Simulation summary

LaNiCuSi (P-6m2)
functional: r2SCAN meta-GGA
density of states within about 0.2 eV of the Fermi level: 0.714 states/eV per atom